Compound  Symmetry  System  Method  First structural phase transition temperature (change in average-structure symmetry, MD with a DFT-corrected MLIP) [K]
rhombohedral PbMg8Si7F48  R-3  temperature: 1200  PET-MAD corrected by r²SCAN, by heating in classical dynamics  938